{"compound": "(0001) surface of β-Si₃N₄ covered with NH₂ (6.0 nm⁻²) and NH (6.0 nm⁻²)", "system": "reaction N-H* + P(NMe2)3 → N-P(NMe2)2* + HNMe2 (first ligand exchange), calculated in a cell of 1.50 square nanometers", "method": "HSE06-D3(BJ)//r2SCAN+rVV10 with a ωB97M-V cluster correction", "remark": "not checked against measurements", "reactant adsorption energy (negative if bound) [eV]": -0.67, "reaction energy from separated reactants to separated products [eV]": -0.56, "reaction energy from isolated reactants to adsorbed products (before desorption) [eV]": -0.98, "energy required to desorb the gaseous product [eV]": 0.42}
{"compound": "(0001) surface of α-Al₂O₃, hydroxylated with 15.3 bridging OH per nm²", "system": "reaction O-H* + Ti(OMe)4 → O-Ti(OMe)3* + MeOH (first ligand exchange), calculated in a cell of 1.37 square nanometers", "method": "rev-vdW-DF2//r2SCAN+rVV10", "remark": "not checked against measurements", "reactant adsorption energy (negative if bound) [eV]": -1.22, "reaction energy from separated reactants to separated products [eV]": -0.63, "ΔE_rxn (separated reactants → separated products, best site found) [eV]": -0.98, "reaction energy from isolated reactants to adsorbed products (before desorption) [eV]": -1.38, "energy required to desorb the gaseous product [eV]": 0.75}